DFT results

Q: What does LDA give for layered perovskite Sr₄Ti₃O₁₀ (Ruddlesden-Popper) with 1 La in place of Sr and 1 Al in place of Ti for every 2 formula units (lowest arrangement found, stress-free, space group C2, the ideal Ruddlesden-Popper cell's axes a ≤ b) (remark: the same calculation in r2SCAN+rVV10 missed its lab check; the soft mode is very sensitive to the pseudopotentials)?
A: The wavenumber of the soft transverse optical phonon polarised along a is 45 cm-1, the b-axis soft-mode frequency is 147 cm-1, the frequency of the soft mode polarized along c is 200 cm-1, the proportion of the ionic dielectric response along a arising from the soft phonon is 0.11, the Δε_soft/ε_ion along b is 0.29 and the fraction of the c-axis ionic permittivity due to the soft mode is 0.19.

Q: What does GGA-PBEsol give for TiO₂ in the rutile structure ((111) layer strained 25% of the way to a lattice match with IrO₂, symmetry C2/m, ideal rutile parent-cell axes, a ≤ b) (remark: the same calculation in r2SCAN+rVV10 missed its lab check; its symmetry isn't settled; r2SCAN+rVV10 missed a lab check of how strain shifts anatase's soft mode; undoped rutile TiO2 comes out much too soft)?
A: The wavenumber of the soft transverse optical phonon polarised along a is 86 cm-1, the b-axis soft-mode frequency is 86 cm-1, the frequency of the soft mode polarized along c is 65 cm-1, the proportion of the ionic dielectric response along a arising from the soft phonon is 0.19, the Δε_soft/ε_ion along b is 0.19 and the fraction of the c-axis ionic permittivity due to the soft mode is 0.56.

Task: estimate the r2SCAN+rVV10 result for rutile TiO₂ with 4 Ti replaced by In and 2 oxygen vacancies in a supercell of 8 formula units (lowest arrangement found, stress-free, space group Imma, the ideal rutile cell's axes a ≤ b) (remark: this method missed its lab check; the rutile cell is probably only metastable; undoped rutile TiO2 comes out much too soft).
Answer: wavenumber of the soft transverse optical phonon polarised along a 150 cm-1, b-axis soft-mode frequency 150 cm-1, frequency of the soft mode polarized along c 94 cm-1, proportion of the ionic dielectric response along a arising from the soft phonon 0.19, Δε_soft/ε_ion along b 0.19 and fraction of the c-axis ionic permittivity due to the soft mode 0.18

Q: What does LDA give for rutile-structured TiO₂ with Sc-for-Ti and F-for-O substitutions (1 and 1, respectively, per 8-f.u. supercell) (stress-free Imm2 phase, lowest-energy configuration sampled, parent rutile axes ordered a ≤ b) (remark: the same calculation in r2SCAN+rVV10 missed its lab check; undoped rutile TiO2 comes out much too soft)?
A: The wavenumber of the soft transverse optical phonon polarised along a is 94 cm-1, the b-axis soft-mode frequency is 94 cm-1, the frequency of the soft mode polarized along c is 137 cm-1, the proportion of the ionic dielectric response along a arising from the soft phonon is 0.17, the Δε_soft/ε_ion along b is 0.17 and the fraction of the c-axis ionic permittivity due to the soft mode is 0.16.

Task: estimate the LDA result for Al-doped rutile TiO₂ with 2 Al replacing Ti and 1 O vacancy per 16 formula units (Cm configuration, lowest in energy of those found, (110) film with in-plane lattice 50% of the way from unstrained to SnO₂-matched, axes in the ideal rutile setting, b ≥ a) (remark: the same calculation in r2SCAN+rVV10 missed its lab check; the rutile cell can't hold a distortion that may lower it; for one orientation of the dopants; the cell is polar, so this may be a frozen ferroelectric's response; r2SCAN+rVV10 missed a lab check of how strain shifts anatase's soft mode; undoped rutile TiO2 comes out much too soft).
Answer: wavenumber of the soft transverse optical phonon polarised along a 53 cm-1, b-axis soft-mode frequency 53 cm-1, frequency of the soft mode polarized along c 62 cm-1, proportion of the ionic dielectric response along a arising from the soft phonon 0.49, Δε_soft/ε_ion along b 0.49 and fraction of the c-axis ionic permittivity due to the soft mode 0.38

Q: What does GGA-PBEsol give for rutile TiO2 with 3 Zr for Ti in 8 formula units (one quasi-random cell, stress-free, space group Cm, the ideal rutile cell's axes a ≤ b) (remark: the same calculation in r2SCAN+rVV10 missed its lab check; the cell is polar, so this may be a frozen ferroelectric's response; undoped rutile TiO2 comes out much too soft)?
A: The wavenumber of the soft transverse optical phonon polarised along a is 160 cm-1, the b-axis soft-mode frequency is 160 cm-1, the frequency of the soft mode polarized along c is 78 cm-1, the proportion of the ionic dielectric response along a arising from the soft phonon is 0.53, the Δε_soft/ε_ion along b is 0.46 and the fraction of the c-axis ionic permittivity due to the soft mode is 0.19.

Task: estimate the r2SCAN+rVV10 result for CaTiO₃ perovskite (2 Sc_Ti + 1 O vacancy per 8 f.u.) (zero-stress geometry in P1, lowest-energy atomic arrangement found, axes chosen so that a_pc ≤ b_pc ≤ c_pc) (remark: this method missed its lab check; the cell is polar, so this may be a frozen ferroelectric's response).
Answer: wavenumber of the soft transverse optical phonon polarised along a 90 cm-1, b-axis soft-mode frequency 132 cm-1, frequency of the soft mode polarized along c 118 cm-1, proportion of the ionic dielectric response along a arising from the soft phonon 0.13, Δε_soft/ε_ion along b 0.22 and fraction of the c-axis ionic permittivity due to the soft mode 0.08

Task: estimate the GGA-PBEsol result for perovskite-type SrHfO₃ with 1 Hf atom and 2 O atoms removed from a cell of 8 formula units (zero-stress geometry in P1, lowest-energy atomic arrangement found, axes chosen so that a_pc ≤ b_pc ≤ c_pc) (remark: the same calculation in r2SCAN+rVV10 missed its lab check).
Answer: wavenumber of the soft transverse optical phonon polarised along a 219 cm-1, b-axis soft-mode frequency 55 cm-1, frequency of the soft mode polarized along c 198 cm-1, proportion of the ionic dielectric response along a arising from the soft phonon 0.09, Δε_soft/ε_ion along b 0.11 and fraction of the c-axis ionic permittivity due to the soft mode 0.11

Q: What does LDA give for SrTiO₃ (perovskite, 8 f.u. cell, 4 Ba in place of Sr) (one quasi-random cell, (001) film at -2% biaxial strain, space group P42mc, pseudocubic axes a ≤ b) (remark: the same calculation in r2SCAN+rVV10 missed its lab check; for one orientation of the dopants; the cell is polar, so this may be a frozen ferroelectric's response; r2SCAN+rVV10 missed a lab check of how strain shifts anatase's soft mode; omits the quantum motion that keeps real SrTiO3 non-polar)?
A: The wavenumber of the soft transverse optical phonon polarised along a is 155 cm-1, the b-axis soft-mode frequency is 155 cm-1, the frequency of the soft mode polarized along c is 168 cm-1, the proportion of the ionic dielectric response along a arising from the soft phonon is 0.12, the Δε_soft/ε_ion along b is 0.12 and the fraction of the c-axis ionic permittivity due to the soft mode is 0.30.

Q: What does GGA-PBEsol give for TiO₂ (anatase, 16 f.u.) with 1 of the Ti sites occupied by Mg and 1 of the O sites vacant (lowest-energy configuration found, zero stress, space group Pm, axes of the ideal anatase cell with a ≤ b) (remark: the same calculation in r2SCAN+rVV10 missed its lab check; the cell is polar, so this may be a frozen ferroelectric's response)?
A: The wavenumber of the soft transverse optical phonon polarised along a is 194 cm-1, the b-axis soft-mode frequency is 121 cm-1, the frequency of the soft mode polarized along c is 310 cm-1, the proportion of the ionic dielectric response along a arising from the soft phonon is 0.13, the Δε_soft/ε_ion along b is 0.22 and the fraction of the c-axis ionic permittivity due to the soft mode is 0.32.

Q: What does LDA give for SrHfO₃ perovskite (2 Al_Hf + 1 O vacancy per 8 f.u.) (lowest arrangement found, stress-free, space group Amm2, pseudocubic axes a ≤ b ≤ c) (remark: the same calculation in r2SCAN+rVV10 missed its lab check)?
A: The wavenumber of the soft transverse optical phonon polarised along a is 71 cm-1, the b-axis soft-mode frequency is 71 cm-1, the frequency of the soft mode polarized along c is 132 cm-1, the proportion of the ionic dielectric response along a arising from the soft phonon is 0.16, the Δε_soft/ε_ion along b is 0.16 and the fraction of the c-axis ionic permittivity due to the soft mode is 0.21.

Task: estimate the r2SCAN+rVV10 result for (In, Nb) co-doped SrTiO₃ perovskite (1 In and 1 Nb on Ti sites per 4 f.u.) (zero-stress geometry in P1, lowest-energy atomic arrangement found, axes chosen so that a_pc ≤ b_pc ≤ c_pc) (remark: this method missed its lab check; functionals disagree on how polar it is; the cell is polar, so this may be a frozen ferroelectric's response; omits the quantum motion that keeps real SrTiO3 non-polar).
Answer: wavenumber of the soft transverse optical phonon polarised along a 120 cm-1, b-axis soft-mode frequency 32 cm-1, frequency of the soft mode polarized along c 60 cm-1, proportion of the ionic dielectric response along a arising from the soft phonon 0.24, Δε_soft/ε_ion along b 0.11 and fraction of the c-axis ionic permittivity due to the soft mode 0.35

Task: estimate the r2SCAN+rVV10 result for La/Al co-doped SrTiO₃ perovskite (1 La replacing Sr and 1 Al replacing Ti per 4 f.u.) (lowest arrangement found, (001) film clamped to the lattice of SrVO3, space group P2, pseudocubic axes a ≤ b) (remark: this method missed its lab check; for one orientation of the dopants; r2SCAN+rVV10 missed a lab check of how strain shifts anatase's soft mode; omits the quantum motion that keeps real SrTiO3 non-polar).
Answer: wavenumber of the soft transverse optical phonon polarised along a 100 cm-1, b-axis soft-mode frequency 110 cm-1, frequency of the soft mode polarized along c 150 cm-1, proportion of the ionic dielectric response along a arising from the soft phonon 0.15, Δε_soft/ε_ion along b 0.19 and fraction of the c-axis ionic permittivity due to the soft mode 0.42

Q: What does r2SCAN+rVV10 give for the perovskite polymorph of CaZrO₃ (epitaxial (001) film, in-plane biaxial strain of 0%, orthorhombic Pnma, pseudocubic cell with a ≤ b) (remark: this method missed its lab check; r2SCAN+rVV10 missed a lab check of how strain shifts anatase's soft mode)?
A: The wavenumber of the soft transverse optical phonon polarised along a is 184 cm-1, the b-axis soft-mode frequency is 94 cm-1, the frequency of the soft mode polarized along c is 184 cm-1, the proportion of the ionic dielectric response along a arising from the soft phonon is 0.14, the Δε_soft/ε_ion along b is 0.57 and the fraction of the c-axis ionic permittivity due to the soft mode is 0.15.

Q: What does GGA-PBEsol give for Ga/F co-doped SrHfO₃ perovskite (1 Ga replacing Hf and 1 F replacing O per 8 f.u.) (zero-stress geometry in P1, lowest-energy atomic arrangement found, axes chosen so that a_pc ≤ b_pc ≤ c_pc) (remark: the same calculation in r2SCAN+rVV10 missed its lab check)?
A: The wavenumber of the soft transverse optical phonon polarised along a is 240 cm-1, the b-axis soft-mode frequency is 243 cm-1, the frequency of the soft mode polarized along c is 184 cm-1, the proportion of the ionic dielectric response along a arising from the soft phonon is 0.10, the Δε_soft/ε_ion along b is 0.15 and the fraction of the c-axis ionic permittivity due to the soft mode is 0.18.

Task: estimate the GGA-PBEsol result for (Mg, W) co-doped SrTiO₃ perovskite (1 Mg and 1 W on Ti sites per 4 f.u.) (lowest-energy configuration found, zero stress, space group P1̄, pseudocubic axes with a ≤ b ≤ c) (remark: the same calculation in r2SCAN+rVV10 missed its lab check; omits the quantum motion that keeps real SrTiO3 non-polar).
Answer: wavenumber of the soft transverse optical phonon polarised along a 59 cm-1, b-axis soft-mode frequency 61 cm-1, frequency of the soft mode polarized along c 61 cm-1, proportion of the ionic dielectric response along a arising from the soft phonon 0.83, Δε_soft/ε_ion along b 0.74 and fraction of the c-axis ionic permittivity due to the soft mode 0.22